Formula & Space group & Method & Result \\
\hline
CoSnO3 & R3c & r2SCAN+U & average Bader volume per Co atom 9.6 Å3; average Bader volume per Sn atom 10.0 Å3; average Bader volume per O atom 12.3 Å3 \\
LiSrAsS$_3$ & P2$_1$/c, No. 14 & DFT-r2SCAN & average Bader volume per Li atom 4.0 Å3; average Bader volume per Sr atom 19.2 Å3; average Bader volume per As atom 21.3 Å3; average Bader volume per S atom 32.5 Å3 \\